Computed values

Within MGGAC, a substitutional tin impurity at the phosphorus site (4-fold site) in RbKAuP (space group #38) (1 out of 8) is found to have a net spin moment of the cell of 1.001 μB and a largest spin moment on one atom of 0.257 μB.
Ti substituting for Al (site 2 of 5) in GaAl5As3Sb3 (space group Pm) (1 in 20) was studied in r2SCAN+rVV10, where its net spin moment of the cell equals 1 μB and its largest spin moment on one atom equals 0.880 μB.
N substituting for O (site 6 of 7) in Zn2SeMoO7 (space group P21) (1 in 28) was studied in PBEsol, where its net spin moment of the cell equals 1 μB and its largest spin moment on one atom equals 0.482 μB.
Within N12, a substitutional iodine impurity at the tellurium site (5-fold site) in Ba₂SnTe₃ (space group #2) (1 out of 18) (remark: doubtful) is found to have a net spin moment of the cell of 0.005 μB and a largest spin moment on one atom of 0.000 μB.
A substitutional scandium impurity at the barium site (6-fold site) in palmierite-type Ba₃P₂O₈ (doped with 16.7% scandium) was studied in PBEsol, where its net spin moment of the cell equals 1 μB.
A substitutional gallium impurity at the zinc site in ilmenite-type zinc metatitanate (space group #148) (1 out of 8) was studied in vdW-DF2, where its net spin moment of the cell equals 0.998 μB and its largest spin moment on one atom equals 0.120 μB.
A substitutional mercury impurity at the gallium site (site 2 of 2) in Ga₃BP₄ (space group #115) (1 out of 12) was studied in r2SCAN (remark: doubtful), where its net spin moment of the cell equals 0.290 μB and its largest spin moment on one atom equals 0.037 μB.
The neutral sodium vacancy in NaAgF₆ (space group #148) (calculated in a cell of 32 atoms) was studied in vdW-DF-C09, where its net spin moment of the cell equals 1 μB and its largest spin moment on one atom equals 0.106 μB.